Crystal	Symmetry	Case	Theory	Remark	Result
interstitial H in amorphous InGaZnO4	-	charge -1, with H bonded to Ga at 1.54 Å, and 2.46 Å from the nearest O	r2SCAN	a learned potential made the glass; this method's wavenumbers just missed their lab check	highest harmonic wavenumber of H 1984 cm-1; Bader charge of H -0.38 e
elementary step CHCHCCH* → C2H2* + CHC* on Si-terminated IrSi(011) (b < a < c setting)	-	-	rev-vdW-DF2	not checked against measurements	reaction energy (each species adsorbed separately) 0.89 eV
isolated neutral Ti–Zr atom pair	-	zero of energy at infinitely separated atoms, lowest electronic state obtained	scalar-relativistic Hartree-Fock	not checked against measurements	interaction energy (0.25 Å apart) 9239.0 eV; interaction energy (0.3 Å apart) 6121.5 eV; interaction energy (0.35 Å apart) 4178.0 eV; interaction energy (0.4 Å apart) 2876.8 eV; interaction energy (0.45 Å apart) 2058.1 eV; interaction energy (0.5 Å apart) 1519.3 eV
reaction SiCl3(g) → SiCl2(g) + Cl(g)	-	-	r2SCAN-D4//ωB97X-D3(BJ)	not checked against measurements	bond dissociation energy at 0 K 3.14 eV
HfReSi	P-62m	r2SCAN structure	r2SCAN + SOC + Boltzmann transport with a constant mean free path	the same calculation in r2SCAN missed its lab check; so anisotropic that a polycrystal's value can lie far from the mean	apparent carrier density from the size of the mean Hall coefficient at 295 K 0.451 ×10²² cm⁻³; Hall mobility at 295 K per nm of mean free path 3.78 cm²/(V s)
NiAs-type BiNi	-	(10-11)-oriented single crystal, current in the (10-11) plane at 90° to [-12-10], completely diffuse boundary scattering at the surfaces	r2SCAN + a Boltzmann size-effect model	not checked against measurements; its bulk resistivity comes from a calculation that missed its lab check	square-wire resistivity at 295 K (5 nm wide) 33.4 μΩ cm; square-wire resistivity at 295 K (10 nm wide) 22.1 μΩ cm; square-wire resistivity at 295 K (20 nm wide) 16.4 μΩ cm
the reaction RuO(chd)* → RuO* + chd* on Ru(10-11)	-	chd: 1,3-cyclohexadiene	harmonic transition-state theory on RPBE//rev-vdW-DF2	the path may rise further; only an estimate, as no saddle converged	log10 of the forward rate constant in s⁻¹ (200 °C) 4.2; log10 of the forward rate constant in s⁻¹ (300 °C) 5.8; log10 of the forward rate constant in s⁻¹ (400 °C) 6.8; log10 of the backward rate constant in s⁻¹ (300 °C, per site at unit coverages) 7.3
BCl3 on α-cristobalite SiO2(101) with 4.9 F/nm²	-	molecular adsorption, coverage 0.61 nm⁻²	HSE06-D3//r2SCAN+rVV10	not checked against measurements	adsorption energy (negative if bound) -0.37 eV
protolytic equilibrium [Au(OH)3(H2O)] ⇌ [Au(OH)4]⁻ + H⁺ in aqueous medium	-	-	ωB97M-V/SMD//B3LYP-D4 with 12 explicit outer waters	this method missed its lab check; the method's mean absolute error on like measurements is 1.6 log units	pKa at 25 °C 3.7; standard Gibbs energy of reaction at 25 °C 21.3 kJ/mol
C4H2O4²⁻(aq)	-	singlet; ligand, in any protonation state: maleate	B3LYP-D4/C-PCM with no outer waters	-	highest harmonic wavenumber 3168 cm-1
a-InGaZnO (In:Ga:Zn = 2:1:1)	-	O atom (bonded to 4 In; 3.79 Å from the defect) at an O vacancy holding one H (charge -1; as H on metal; the missing O was bonded to 3 In and 1 Zn; nearest metals In at 2.0 Å, In at 2.1 Å, Zn at 2.3 Å, In at 2.5 Å and Zn at 3.3 Å)	r2SCAN	not checked against measurements; a learned potential made the glass; it may ionize in a larger cell; metals trap two of the electrons, and in HSE06 such forms are almost never as stable as charge +1; includes a lasting rearrangement of the glass; without the cell's charged background, about 0.2 eV higher per unit of positive charge; with the core hole its sign may differ	initial-state O 1s binding-energy shift (relative to its element's mean in the defect-free film) 0.00 eV; initial-state O 1s binding-energy shift (relative to the same atom without the defect) 0.18 eV
amorphous indium gallium oxide with an atomic In:Ga ratio of 1:1	-	Ga atom (bonded to 4 O; 3.56 Å from the defect) at interstitial H (charge -1; as a hydroxyl; nearest metals Ga at 2.5 Å, In at 2.7 Å, Ga at 2.8 Å, In at 3.1 Å and Ga at 3.3 Å)	LAK on r2SCAN geometries	such values missed their lab check; a learned potential made the glass; it may ionize in a larger cell; metals trap two of the electrons, and in HSE06 such forms are almost never as stable as charge +1; includes a lasting rearrangement of the glass; the sign means little, as η is near 1	quadrupole coupling C_Q of ⁷¹Ga 6.9 MHz
amorphous indium zinc oxide with an atomic In:Zn ratio of 1:5	-	Zn atom (bonded to 4 O at 1.91 to 2.03 Å), defect-free, melt-quenched sample 2	HSE06 on r2SCAN geometries	such values missed their lab check; a learned potential made the glass; the sign means little, as η is near 1	quadrupole coupling C_Q of ⁶⁷Zn 18.8 MHz
Si(100)-(2×1), with one F on each dimer atom	-	etch step (*Si)2(*SiF)Si• + PF5(g) → (*Si)2(*SiF)SiF + PF4(g) (the dangling bond taking F from PF5), 1.18 nm² cell	rev-vdW-DF2//r2SCAN+rVV10	not checked against measurements; its electronic state is in doubt	reaction energy (from the separated reactants to the adsorbed products, before desorption) 0.34 eV
MoF5···SiF(NH2)3 product complex formed from MoF6 and Si(NH2)3 in the gas phase	-	doublet; second reactant: a molecular model of a K centre, which is a threefold Si with an unpaired electron; surface modeled: silicon nitride	ωB97M-V//ωB97X-D3(BJ)	not checked against measurements	enthalpy at 298 K relative to the separated reactants -474.9 kJ/mol
surface reaction MoO2Cl_ads → MoO2_ads + Cl_ads on single-crystal Mo(110)	-	-	r2SCAN+rVV10//rev-vdW-DF2	the same calculation in rev-vdW-DF2 missed its lab check; the saddle is mainly another motion than the bond's breaking	activation barrier from the adsorbed reactant 0.26 eV